Compound	Symmetry	Case	Theory	Remark	Energy relative to the C2/m (form 1) structure [meV/atom]
CrAsS4	C2/m	started as C2	CAM-B3LYP	doubtful: it includes the strain energy of another functional's geometry	-0.130